one adsorbed Ti atom on an W(211) substrate was studied in GGA-PBEsol, where its shortest interatomic distance to W at the top of the lowest hopping barrier equals 2.47 Å, its height above the topmost atom of the clean surface at the saddle point of the lowest-barrier hop equals 1.21 Å, its Bader charge at the saddle point of the lowest-barrier hop equals 0.82 e and its magnitude of the Hirshfeld atomic spin population N↑ − N↓ of the adatom at the easiest hop's saddle point equals 0.00 μ_B.